First-principles data

compound & symmetry & system & method & remark & result \\
\hline
Ni$_{13}$Cu$_{3}$ & Amm2 & Co$_{Ni}$ defect (site 2 of 7), substitution level 1/26 & PET-OMat-S (machine-learned potential) & - & ΔE$_{sub}$ 0.0 eV \\
zircon-type YVO$_{4}$ & - & As$_{O}$ defect, substitution level 1/24 & r²SCAN & doubtful: it includes the strain energy of another functional's geometry & ΔE$_{sub}$ 7.4 eV \\
In$_{4}$GaAlSb$_{6}$ & Pmm2 & Cd$_{In}$ defect (site 2 of 4), substitution level 1/8 & HSE03 & - & electronic density of states near the Fermi level (within about 0.4 eV) 0.382 states/eV per atom \\
Mo$_{3}$Cr$_{13}$ & Amm2 & vanadium replacing Cr (site 3 of 7), substitution level 1/26 & r2SCAN+rVV10 & - & electronic density of states near the Fermi level (within about 0.4 eV) 0.685 states/eV per atom \\